Simulation summary

GGA-PBEsol predicts that the (010) surface of Mo3Nb2Ta (space group #38) (thickness t = 9.6 Å) has a density of states within about 0.2 eV of the Fermi level of 1.092 states/eV per atom.